Calculated properties

Calculations on thulium phosphide (space group Fm-3m) with hybrid DFT (HSE06) yield a undoped Seebeck coefficient with scattering by density of states (300 K) of -7 μV/K, a undoped Seebeck coefficient with scattering by density of states (600 K) of -11 μV/K and a undoped Seebeck coefficient with scattering by density of states (900 K) of -15 μV/K.
Calculations on AlCr2VO6 (space group R3) with r²SCAN+U (remark: without LO-TO splitting) yield a highest zone-center phonon frequency of 701 cm-1.
With r²SCAN+rVV10, we obtain for AgBiO2 (space group P21/m) (at a temperature of 600 K) a cubic forces at classical thermal displacements percent of harmonic of 26, a four phonon percent of heat carrying phonons scattering of 19 and a tunnelling percent of conductivity of 17.
With DFT (r2SCAN), we obtain for SrNi2P4 (space group Fddd) a rms displacement along one axis at 298 K (Sr) of 0.103 Å, a rms displacement along one axis at 298 K (Ni) of 0.079 Å and a rms displacement along one axis at 298 K (P) of 0.075 Å.
With HSE06 with spin–orbit coupling, we obtain for Cu2HgSnSe2S2 (space group Fmm2) a undoped Seebeck coefficient (300 K) of -702 μV/K, a undoped Seebeck coefficient (600 K) of -330 μV/K and a undoped Seebeck coefficient (900 K) of -206 μV/K.
Calculations on Ba3SrIrO6 (space group R-3c) with DFT (r2SCAN) yield a volume of 16.8 Å³/atom.
With DFT (r2SCAN), we obtain for Zr3Ni3Sb4 (space group I-43d) a largest longitudinal e of 1.31 C/m², a largest longitudinal d of 10.1 pC/N, a largest shear d of 17.5 pC/N, a size of hydrostatic d of 0.0 pC/N, a largest longitudinal g of 23.7 mV m/N and a largest thickness coupling k2 of 1.9 %.
With hybrid DFT (HSE06), we obtain for SrLaON (space group R3m) an electronic permittivity of 5.04, a refractive index of 2.24, a birefringence of 0.166, a reflectance below the gap of 0.147 and an electronic polarisability of 9.94 Å³ per formula unit.